PBE0-D3(BJ)//ωB97X-D3(BJ) gives gaseous SiH3(StBu) (name: (tert-butanethiolato)silane) (remark: not checked against measurements) an IP_vert of 8.75 eV and an IE_ad of 8.48 eV.
ωB97M-V//ωB97X-D3(BJ) gives gaseous SiCl4 (name: silicon tetrachloride) an IP_vert of 11.92 eV, an IE_ad of 11.38 eV and an electron affinity E(optimized neutral) − E(optimized anion) of 0.66 eV.
r2SCAN-D4//ωB97X-D3(BJ) predicts that gaseous Ru(OH) (name: hydroxoruthenium) (remark: not checked against measurements) has an IP_vert of 7.71 eV and an IE_ad of 7.63 eV.
r2SCAN-D4//ωB97X-D3(BJ) gives gaseous SiF2(NH2)2 (name: diaminodifluorosilane) (remark: not checked against measurements) an IP_vert of 10.16 eV and an IE_ad of 9.26 eV.
CCSD(T)//ωB97X-D3(BJ) gives gaseous TiCl (name: titanium monochloride) an IP_vert of 7.05 eV.
PBE0-D3(BJ)//ωB97X-D3(BJ) gives gaseous Co(iPr-amd) (name: (N,N'-diisopropylacetamidinato)cobalt) (remark: not checked against measurements) an IP_vert of 5.92 eV, an IE_ad of 5.70 eV and an electron affinity at the fixed neutral geometry of 0.39 eV.
ωB97M-V//ωB97X-D3(BJ) gives gaseous PH2I (name: iodophosphine) an IP_vert of 9.33 eV.
ωB97M-V//ωB97X-D3(BJ) gives gaseous FeCl(CO)3 (name: tricarbonylchloroiron) (remark: not checked against measurements; a ground state's spin is unsure) an IP_vert of 8.44 eV and an electron affinity E(optimized neutral) − E(optimized anion) of 2.50 eV.
PBE0-D3(BJ)//ωB97X-D3(BJ) gives gaseous ZrOI (name: iodooxozirconium) (remark: not checked against measurements) an IP_vert of 7.12 eV, an IE_ad of 7.07 eV and an electron affinity E(optimized neutral) − E(optimized anion) of 1.56 eV.
PBE0-D3(BJ)//ωB97X-D3(BJ) gives gaseous PtF5 (name: platinum pentafluoride) (remark: not checked against measurements) an IP_vert of 13.04 eV, an IE_ad of 12.89 eV, an electron affinity at the fixed neutral geometry of 5.27 eV, an electron affinity E(optimized neutral) − E(optimized anion) of 5.53 eV and an anion vertical detachment energy of 5.84 eV.
r2SCAN-D4//ωB97X-D3(BJ) gives gaseous CF3CH=CF2 (name: 1,1,3,3,3-pentafluoropropene) (remark: this method's mean absolute error is over its lab check's limit) an IP_vert of 10.85 eV and an electron affinity E(optimized neutral) − E(optimized anion) of 0.19 eV.
CCSD(T)//ωB97X-D3(BJ) gives gaseous CuFCl (name: chlorofluorocopper) an IP_vert of 11.86 eV.